DFT results

crystal; symmetry; functional; CIE L*; CIELAB red-green coordinate a*; b*; CIELAB chroma C*
Au2InTe; P4/mmm; r²SCAN; 87; -2; -5; 5
ScHfPt4Ge2; Amm2; r²SCAN; 76; -2; 0.00; 2
La2Ni2Al; Immm; r²SCAN; 80; 1; 0.00; 1
Ni3BAs; C2/m; r²SCAN; 79; 0.00; 5; 6
HfPt5Au2; I4/mmm; r²SCAN; 83; -2; 1; 2
Y3MgAu3In2; Amm2; r²SCAN; 79; 2; 4; 4
Mg2RhBi; P4/mmm; r²SCAN; 85; 3; 5; 5
La2MnGa6; Fm-3m; r²SCAN; 79; 2; -4; 5
Zr2Ni2Zn; Immm; r²SCAN; 78; 1; 1; 2
La3RhIr2Sn3; P-62m; r²SCAN; 76; 1; 0.00; 1
Sc3Ru; Cmcm; r²SCAN; 77; 2; 0.00; 2
LaRuGa2; Pnma; r²SCAN; 77; 1; 0.00; 1
YRh4Ag; F-43m; r²SCAN; 83; -1; 5; 5
MnCo2NiGa4; R-3m; r²SCAN; 73; -1; 2; 2
La2AgO2; I4/mmm; r²SCAN; 55; 2; -3; 4
BaLaRh; R-3m; r2SCAN+rVV10; 72; 1; -3; 4